Computed values

## Yb2CN2O2 (P-3m1), Se substituting for N, 1 in 8
DFT (PBEsol) results
substitution energy: 1.40 eV

## cubic Pt$_2$Yb (Fd$\bar{3}$m), Au$_{Pt}$, 1 in 16
DFT (PBEsol) results
substitution energy: 0.57 eV